| formula | symmetry | system | method | remark | result |
|---|---|---|---|---|---|
| a-HfO2 (6.7 OH/nm²) | - | surface O atom (bonded to H and 2 Hf, and to Hf of the adsorbate; donating an H bond to O; 2.6 Å below the adsorbate-free surface's top heavy atom) beside intact adsorbed Hf(OMe)4, 0.84 nm⁻² coverage | HSE06 ΔSCF on r2SCAN+rVV10 geometries | its lab check passed, but had no case like this; one small patch, and a learned potential made the glass | O 1s XPS binding energy referred to the vacuum level of the surface before adsorption and calibrated to a single measured peak 535.68 eV; O 1s BE shift from the substrate signal 1.33 eV |
| gas-phase reaction CaF2 → CaF + F | - | - | a collision-limit estimate on ωB97M(2)//PBE0-D3(BJ) | not checked against measurements | maximum possible log10 k∞ at 200 °C, k∞ in s⁻¹ -46.9; maximum possible log10 k∞ at 300 °C, k∞ in s⁻¹ -35.9; maximum possible log10 k∞ at 400 °C, k∞ in s⁻¹ -28.2 |
| gas-phase reaction In(iPr-fmd)3 + NH3 → In(NH2)(iPr-fmd)2 + HiPr-fmd | - | iPr-fmd: N,N'-diisopropylformamidinato | ωB97M(2)//PBE0-D3(BJ) | not checked against measurements | reaction enthalpy change, ΔH_rxn (298 K) 84.5 kJ mol⁻¹ |
| glassy ZrO2 | - | one Kr atom, lowest-energy site in one cell, centered 2.08 Å from the nearest atom of the pristine glass, shortest contact Kr–O 2.70 Å | rev-vdW-DF2 on r2SCAN+rVV10 geometries | not checked against measurements; a learned potential made the glass | solution energy (relative to the free gas, negative if bound) 2.03 eV |
| SiH2Cl2 + SiHCl3 → SiHCl2SiCl3 + H2 (silylation, gas phase) | - | - | ωB97M-V//ωB97X-D3(BJ) | not checked against measurements | activation enthalpy at 298 K relative to the separated reactants on the singlet surface 279.4 kJ mol⁻¹ |
| polar orthorhombic (Pca21) HfO2 with Ca on 3.12% of the cation sites and compensating vacancies on 1.56% of the O sites | - | (001) film at 0% biaxial strain, one quasi-random Hf31CaO63 cell, uniform polarization reversal with the polar and spacer layers swapping roles | HSE06 on r2SCAN+rVV10 geometries | not checked against measurements; the band's highest image may be no saddle | activation barrier for ferroelectric switching 67.0 meV per formula unit |
| ferroelectric orthorhombic phase of ZrO2 with 12.5% Ce on cation sites, the dopants filling neighbouring cation layers perpendicular to [100] one after another | - | crossing pathway (O through the cation planes, via Pbcm), uniform ferroelectric switching in a Zr28Ce4O64 supercell at zero stress | PBEsol | not checked against measurements | activation barrier for ferroelectric switching 130.8 meV per formula unit; energy difference between the reversed and initial states at fixed dopant positions 0.0 meV per formula unit; Ps along c (ΔP/2) 68.7 μC/cm² |
| InAs (F-43m) with Si on 3.7% of the In sites (6.6×10²⁰ cm⁻³) | - | periodic array of neutral dopants, at the undoped r2SCAN+rVV10 lattice, no spin-orbit coupling | TASK on r2SCAN geometries | the same calculation in HSE06 missed its lab check | computed Δ(EC − EV) of the pristine host with the same density n of jellium-compensated electrons -0.023 eV |
| gaseous Si(NH2)3(N(CH3)2) | - | - | ωB97X-D3(BJ) | - | permanent electric dipole moment (μ) 0.53 D |
| adsorbed SOCl2 on the NH-terminated TiN(111) surface, with NH groups occupying all of the next N positions | - | associative (non-dissociative) adsorption at 1.08 nm⁻² | rev-vdW-DF2 | an idealized termination; at best metastable, as a reacted form is lower in r2SCAN+rVV10; a bond of the surface opens | min. d(O–Ti), adsorbate O to surface Ti 1.90 Å |
| diamond-cubic Ge | - | H–C complex (H_i–C_Ge), ground-state configuration in each charge state | r2SCAN | - | lowest principal value of the elastic dipole tensor for q = -1, EF = E_VBM (positive = expansive) -11.6 eV; intermediate principal value of the force dipole tensor (elastic dipole, positive for dilation of the crystal) in the -1 charge state, EF at the valence band top -11.6 eV; maximum eigenvalue of the elastic dipole tensor Pij for q = -1 and EF = E_VBM (positive = expansive) 3.4 eV |
| elementary step BHOC(CF3)(CHC(CF3)(O))* → BOC(CF3)(CHC(CF3)(O))* + H* over the Rh(111) slab | - | - | harmonic transition-state theory on r2SCAN+rVV10//rev-vdW-DF2 | the same calculation in rev-vdW-DF2 missed its lab check on barriers; the slab's lower magnetic state isn't used | log10 of the site-normalized backward rate constant in s⁻¹ at unit coverages, 300 °C 12.0 |
| one Cl atom on free-standing pristine monolayer 1H-WS2 | - | where it lands | HSE06-D3(BJ) on r2SCAN+rVV10 geometries | - | net spin magnetic moment μs 1 μ_B; computed Γ-point band gap (81-atom sheet supercell) 1.32 eV |
| L12 ZrRh3 | - | relaxed using the r2SCAN functional | HSE06 | - | vF (Fermi-surface average) 6.84 ×10⁵ m/s |
| gaseous RhBr4 | - | name: rhodium tetrabromide | CCSD(T)//ωB97X-D3(BJ) | not checked against measurements; a ground state's spin is unsure | electron affinity E(optimized neutral) − E(optimized anion) 4.45 eV; vertical detachment energy of the anion 4.87 eV |
| gas-phase dissociation MoCpH → MoCp + H | - | - | CCSD(T)//ωB97X-D3(BJ) | not checked against measurements; some of this molecule's thresholds have a large triples correction; a ground state's spin is unsure | dissociation energy at 0 K 3.20 eV |
| alpha-quartz SiO2 | #154 | Be atom occupying a Si lattice site, spin magnetic moments of 1 and 0 μB in charge states -1 and -2, respectively | HISS | such values missed their lab check | emission linewidth at 0 K for electron capture by the -1 charge state 0.75 eV |
| gaseous PdH2 | - | name: palladium dihydride | binary-encounter-Bethe (BEB) theory on Hartree-Fock orbitals with an ωB97M-V threshold | not checked against measurements; Hartree-Fock's electronic state may differ from DFT's; a species has a lower, rearranged form | ⟨σ_ion v⟩ for Maxwellian electrons at kT_e = 2 eV 1.8e-16 m³/s; ⟨σ_ion v⟩ for Maxwellian electrons at kT_e = 3 eV 1.4e-15 m³/s; ⟨σ_ion v⟩ for Maxwellian electrons at kT_e = 5 eV 8.8e-15 m³/s; ⟨σ_ion v⟩ for Maxwellian electrons at kT_e = 10 eV 4.3e-14 m³/s |
| amorphous oxide with a metal composition of In:Ga:Zn = 2:3:1 | - | O atom (bonded to 3 In at 2.05 to 2.16 Å), no defects, quench #2 | r2SCAN | such values missed their lab check; a learned potential made the glass | ¹⁷O quadrupole coupling constant (C_Q) 5.85 MHz; ηQ 0.02 |
| amorphous In-Ga-O with In:Ga = 1:1 | - | In atom (bonded to 7 O at 2.12 to 2.56 Å), no defects, quench #1 | r2SCAN | such values missed their lab check, which had only other elements; a learned potential made the glass | ¹¹⁵In NQCC (C_Q) 112 MHz; ηQ 0.83 |
| first intermediate in the aqueous cleavage of the In-O bond of In(OH)2(H2O)-OZn(OH)(H2O)2 (a cluster model of an oxide of In, Ga, Zn or Sn, such as IGZO or ITO) by HF with H3O⁺ | - | 3 further explicit waters, etchant at 1 mol/L, its parts already together, a path on which the metal first binds the new group; at this point: with the bond whole and a new group other than water on the metal | B3LYP-D4/C-PCM | - | d(In–O) for the bond to the leaving group 2.178 Å; indium–fluorine distance in the new bond 2.060 Å; angle θ between the newly formed bond and the bond to the leaving group (LG) 168 ° |
| bare Mo(110) | - | ordered monolayer of the carboxylic acid C12H24O3 (R-COOH → RCOO* + ½ H2, R = 11-hydroxyundecyl), 4.09 molecules per nm², 2 per cell | optB88-vdW on rev-vdW-DF2 geometries | not checked against measurements; noisy by about 0.05 eV | work function Φ of the uncoated substrate 4.85 eV |
| gaseous GaMe2(OPh) | - | name: dimethyl(phenoxo)gallium | ωB97M-V without VV10//ωB97X-D3(BJ) | - | magnitude of the dipole moment 2.40 D |
| gaseous C2H2 | - | name: acetylene | ωB97X-D3(BJ) | - | C–H bond length 1.066 Å; C–C separation 1.196 Å |
| ZrCpCl adsorbed on Si-terminated ZrSi2(021) (axes c < a < b) | - | - | rev-vdW-DF2 | - | sum of net atomic Bader charges over the adsorbate 0.48 e; work-function difference between the surface with and without the adsorbate, one adsorbate per 0.92 nm² -0.74 eV; highest harmonic wavenumber of the adsorbate 3156 cm⁻¹ |
| anatase TiO2 with 1 C for Ti in 8 formula units | - | stress-free | HSE06 on r2SCAN+rVV10 geometries | the same calculation in r2SCAN+rVV10 missed its lab check; these methods wrongly put other TiO2 phases below rutile | E_rel (rutile reference) 0.7 meV per formula unit |
| pseudomorphic Ni film on Ag(110) | - | 3 ML film | r2SCAN+rVV10 | two layers have merged into one denser, buckled layer | electron work function 4.78 eV; closest film–substrate contact to Ag, first film layer 2.58 Å; Bader atomic charge averaged over the first layer 0.03 e; absolute Hirshfeld spin moment per atom of the top layer 0.89 μ_B; d-band center (εd) of the topmost layer relative to EF -1.60 eV |
| adsorbate-free Ru (0001) facet | - | surface Ru atom (bonded to 9 Ru, and to N of the adsorbate; 0.4 Å above the adsorbate-free surface's top heavy atom) beside reacted NF3 (split into N (on Ru) and 3 × F (on Ru)), 0.99 nm⁻² coverage | r2SCAN ΔSCF on r2SCAN+rVV10 geometries | its lab check passed, but had no case like this; other products may be lower | Ru 3d5/2 core-electron binding energy (CEBE) from EF on a scale anchored to one measured line 281.04 eV; Ru 3d5/2 BE shift from the substrate signal 1.04 eV; Ru 3d5/2 CLS in the initial-state approximation, relative to the substrate peak 0.69 eV; final-state component of the Ru 3d5/2 CLS (referenced to the substrate line) 0.35 eV |
| substitutional Cl on the Ru site of the Σ9(221)[1-10] symmetric tilt grain boundary in CsCl-type RuAl | - | boundary loaded with 1.25 solute atoms per nm² | PBEsol + Landauer transport | the same calculation in r2SCAN missed its lab check on pure metals' clean boundaries; may not be converged | solute-induced increase in specific grain boundary resistance 0.29 fΩ m²; area-specific resistance 1.11 fΩ m²; average electron reflection coefficient 60.4 %; Landauer conductance per unit cross-sectional area 0.5449 ×10¹⁵ S/m² |
| AlN(10-10) with Al-NH2 and N-H surface groups, one on each top Al and N atom | - | reaction N-AlCl2* + N2H4 → N-AlCl(NHNH2)* + HCl (co-reactant's ligand exchange; following N-H* + AlCl3 → N-AlCl2* + HCl; the grafted Al is bonded to one N and two NH2 of the surface), lateral cell area of 0.93 nm² | transition-state theory on HSE06-D3(BJ)//r2SCAN+rVV10 | r2SCAN+rVV10 missed its lab check on barriers; a higher saddle may lie on the way; the products lie above the transition state | log k (base 10, s⁻¹) referenced to the adsorbed state, T = 300 °C 3.1; log k (base 10, s⁻¹) referenced to the adsorbed state, T = 400 °C 4.3 |
| rutile TiO2 | - | interstitial Ru atom | r2SCAN | - | Bader charge of the Ru atom in charge state +6 2.23 e; Bader charge of the Ru atom in charge state +5 2.06 e; Bader charge of the Ru atom in charge state +4 1.78 e; Bader charge of the Ru atom in charge state +3 1.50 e; Bader charge of the Ru atom in charge state +2 1.21 e |
| wurtzite GaN | P63mc | Li on Ga's site next to Si on Ga's site, charge -1, Cs symmetry, local vibrational mode: the 5th highest of 5 found about its light atoms, in a phonon gap | r2SCAN | further local modes may be missing | mode kinetic energy fraction on the defect Si 0.39; mode kinetic energy fraction on N at 1.80 Å from the defect Si atom (higher value of 2 such neighbors) 0.10; proportion of the vibrational mode's kinetic energy carried by an N neighbour 1.80 Å away from the Si of the defect (lesser share of 2 such neighbours) 0.08; modal KE fraction (N neighbour, 1.79 Å from defect Si) 0.07; fraction of the mode's kinetic energy on a nearby Li atom 0.03; angle of the mode eigenvector to the crystallographic c axis at the defect's silicon atom 88 ° |